Computed values

Q: What does derived from diffusion Monte Carlo on cohesion (with LDA's fixed nodes) and from the RPA on formation and cohesion (on r²SCAN's orbitals) give for alpha-BeSO₄?
A: The cohesive-energy deficit in the random-phase approximation (RPA) is 0.29 eV per atom.